Task: estimate the HISS result for the complex formed by interstitial H and substitutional C on the O site in monoclinic HfO₂ (on O bonded to 3 Hf at 2.08 Å on average, magnetization 0 μB per cell at charge +3 and 1 μB per cell at charge +2, not the lowest-energy form at charge +3) (remark: it has rearranged away from the named sites; one charge is never the lowest (negative U); the host also self-traps holes; such values missed their lab check).
Answer: vertical emission energy for recombination of a valence band hole with the defect in charge state +2 0.58 eV